[HISS] H_i near the a-Y2O3/a-SiO2 interface, site in a-SiO2 at 2.0 Å from interface no. 1, bound to 1 O in the +1 state and to 1 Si in the -1 state (remark: one site in one model; shallow levels aren't counted; includes a wider rearrangement of the stack): stable charge state q at E_F = E_V (amorphous Y2O3) = 1 e, stable charge state at the CBM of amorphous Y2O3 = -1 e